DFT results

compound & space group & case & functional & remark & result \\
\hline
gas-phase dissociative ionization e⁻ + Cu(acac)(CO) → Cu(CO) + acac⁺ (rearranged) + 2 e⁻ & - & acac: acetylacetonato & PBE0-D3(BJ)//ωB97X-D3(BJ) & not checked against measurements & thermochemical reaction threshold ΔE(0 K) 12.70 eV \\
HfOsP & P-62m, hexagonal & at the r2SCAN equilibrium geometry & LAK + Boltzmann transport with a constant mean free path & the same calculation in r2SCAN missed its lab check; so anisotropic that a polycrystal's value can lie far from the mean & apparent carrier density 1/(e·abs(⟨R$_H$⟩)) at 295 K 1.03 ×10²² cm⁻³; μ$_{Hall}$/ℓ (T = 295 K, MFP ℓ in nm) 3.70 cm2/V·s \\
amorphous InGaZnO$_4$ (a-InGaZnO$_4$) & - & O atom (bonded to 1 In, 1 Ga and 2 Zn; 3.96 Å from the defect) at an O vacancy holding one H (charge -1; as H on metal; the missing O was bonded to 3 In and 1 Ga; nearest metals In at 2.1 Å, In at 2.3 Å, Ga at 2.4 Å, In at 2.6 Å and Ga at 3.7 Å) & LAK on r²SCAN geometries & such values missed their lab check; a learned potential made the glass; metals trap two of the electrons, and in HSE06 such forms are almost never as stable as charge +1; the sign means little, as η is near 1 & ¹⁷O quadrupolar coupling constant C_Q -2.19 MHz \\
H$_2$O* → OH* + H* on N/Ti-terminated TiN(100) & - & - & RPBE//rev-vdW-DF2 & - & activation energy from the adsorbed reactant 0.46 eV; energy of the activated complex relative to the reactant in the gas phase 0.27 eV \\